[r2SCAN] IrPd2Ni5Si8 (space group #6), lithium substituting for nickel (Li(Ni)) (site 2 of 5), dopant: Li, 20%: electronic density of states near the Fermi level (within about 0.4 eV) = 0.300 states/eV per atom
[PBE+D3(BJ)] HgPBr (space group Cm), sheet, 1 layer (remark: doubtful): vacuum work function = 3.41 eV